Relaxed structures from a DFT study of a recoiling Sb atom in GaSb (F-43m); bonded to 4 Ga, 144-atom cell at 0 K, 33° from pointing at a bonded neighbour, on a line that passes 0.7 Å from the Sb atom 4.3 Å ahead

They can include metastable forms, forms that only their symmetry keeps from distorting, and reference structures, such as a clean host or a free molecule. Many lattices were held, and may come from another functional. Learned potentials proposed many of the starting structures, and made any amorphous part.

A supercell after a recoil (72 Ga and 72 Sb atoms), relaxed in r2SCAN:
144
Lattice="12.2667 -9.2 -9.2 12.2667 -9.2 9.2 -12.2667 -9.2 9.2" pbc="T T T"
Ga 9.175 -9.278 -6.231
Ga 12.286 -12.26 -6.117
Sb 7.64 -10.811 -4.696
Sb 13.95 -10.966 -4.491
Sb 16.677 -13.611 -4.411
Ga 6.112 -9.268 -3.183
Ga 12.298 -9.327 -3.219
Ga 12.275 -15.317 -3.054
Ga 9.183 -12.331 -3.149
Sb 13.951 -13.69 -1.791
Sb 4.622 -10.865 -1.674
Sb 7.645 -13.885 -1.631
Sb 10.732 -10.803 -1.633
Sb 7.637 -7.754 -1.626
Sb 4.564 -4.664 -1.626
Ga 12.305 -12.383 -0.165
Ga 3.099 -9.337 -0.151
Ga 3.022 -15.422 -0.085
Ga 9.172 -15.417 -0.089
Ga 15.213 -15.343 -0.148
Ga 6.119 -12.372 -0.085
Ga 9.184 -9.288 -0.103
Ga 6.121 -6.188 -0.105
Ga 3.05 -3.113 -0.092
Sb 7.625 -16.946 1.444
Sb 13.762 -16.937 1.429
Sb 19.893 -16.945 1.439
Sb -1.58 -13.88 1.439
Sb 4.559 -13.885 1.443
Sb 10.723 -13.863 1.405
Sb 16.817 -13.876 1.412
Sb 1.497 -10.847 1.44
Sb 7.64 -10.814 1.431
Sb 13.767 -10.806 1.413
Sb -1.612 -7.739 1.447
Sb 1.494 -16.953 1.454
Ga 1.563 -7.67 1.515
Sb 4.609 -7.731 1.458
Sb 1.5 -4.615 1.47
Sb -1.54 -1.611 1.455
Ga 15.296 -12.338 2.949
Ga 2.945 -18.532 3.047
Ga 9.147 -18.488 2.98
Ga 15.289 -18.477 2.959
Ga -0.044 -15.416 2.974
Ga 6.077 -15.428 2.982
Ga 12.221 -15.408 2.956
Ga 18.345 -15.408 2.954
Ga -3.144 -12.365 2.952
Ga 3.04 -12.363 2.999
Ga 9.179 -12.351 2.956
Ga -0.096 -9.334 3.043
Ga 6.122 -9.296 2.997
Ga 12.238 -9.277 2.955
Ga -3.109 -6.18 3.006
Ga 3.184 -6.057 3.134
Sb 7.601 -20.005 4.517
Sb 13.765 -20.017 4.501
Sb -1.558 -16.958 4.512
Sb 4.549 -16.971 4.509
Sb 10.687 -16.941 4.497
Sb 16.822 -16.944 4.497
Sb -4.651 -13.894 4.505
Sb 1.492 -13.891 4.521
Sb 7.625 -13.88 4.487
Sb 13.755 -13.868 4.489
Sb -1.636 -10.862 4.549
Sb 4.566 -10.811 4.523
Sb 10.684 -10.791 4.49
Sb -4.641 -7.744 4.515
Sb 7.607 -7.715 4.517
Sb -1.547 -4.665 4.528
Sb 1.485 -7.708 4.565
Ga 15.294 -21.566 6.021
Ga 9.132 -21.546 6.039
Ga 12.213 -18.49 6.018
Ga -3.098 -15.421 6.036
Ga 9.131 -15.429 6.023
Ga 15.305 -15.387 6.021
Ga 6.107 -12.351 6.046
Ga -6.168 -12.337 6.034
Ga 12.228 -12.32 6.012
Ga 9.149 -9.26 6.035
Ga -6.175 -6.209 6.046
Ga 6.035 -6.138 5.994
Ga 6.019 -18.539 6.094
Ga 3.031 -15.436 6.052
Ga -0.045 -12.365 6.059
Ga -3.118 -9.268 6.068
Ga 3.048 -9.265 6.064
Sb 4.376 -20.176 7.388
Sb 13.764 -16.943 7.539
Sb 10.642 -13.829 7.521
Sb 7.604 -23.072 7.58
Sb 13.763 -23.082 7.572
Sb 10.686 -20.012 7.564
Sb 1.497 -16.971 7.583
Sb 7.601 -16.96 7.565
Sb -1.588 -13.886 7.591
Sb 4.565 -13.881 7.575
Sb -4.652 -10.811 7.593
Sb 1.491 -10.812 7.572
Sb 7.623 -10.791 7.576
Sb 13.759 -10.805 7.566
Sb -7.707 -7.751 7.58
Sb -1.555 -7.745 7.583
Sb 4.555 -7.697 7.582
Ga 6.012 -21.497 9.031
Ga 3.093 -18.542 9.041
Ga 9.149 -24.608 9.099
Ga 12.208 -21.558 9.088
Ga 9.137 -18.492 9.09
Ga -0.032 -15.423 9.1
Ga 6.099 -15.415 9.113
Ga 12.173 -15.339 9.055
Ga -3.124 -12.347 9.127
Ga 3.028 -12.346 9.104
Ga 9.158 -12.317 9.119
Ga -6.188 -9.285 9.13
Ga -0.037 -9.283 9.114
Ga 6.078 -9.255 9.097
Ga 12.232 -9.272 9.11
Sb 7.598 -20.022 10.612
Sb 4.562 -16.965 10.621
Sb -1.575 -16.942 10.639
Sb 1.491 -13.881 10.636
Sb 7.633 -13.867 10.642
Sb -1.578 -10.815 10.644
Sb 4.564 -10.808 10.632
Sb -4.668 -13.862 10.679
Sb -7.717 -10.799 10.686
Ga 6.099 -18.478 12.166
Ga -3.113 -15.408 12.174
Ga 3.03 -15.428 12.152
Ga -0.044 -12.352 12.174
Ga 6.095 -12.337 12.174
Ga -6.244 -12.381 12.256
Sb 4.561 -20.011 13.702
Sb 1.493 -16.944 13.701
Sb -1.581 -13.874 13.713
Sb 4.561 -13.892 13.689
Ga 3.03 -18.473 15.234
Ga -0.044 -15.412 15.236
Sb -1.573 -16.945 16.773
